{"compound": "bare Cu(111)", "system": "ordered monolayer of the thiol C11H25NS (R-SH → RS* + ½ H2, R = 11-aminoundecyl), 4.55 molecules per nm², 1 per cell", "method": "rev-vdW-DF2", "remark": "not checked against measurements; without the metal adatoms that real thiolates bind", "reaction energy per molecule (from the uncoated surface and the gas, negative if favourable) [eV]": -2.08, "reaction energy per area (from the uncoated surface and the gas, negative if favourable) [eV/nm²]": -9.5}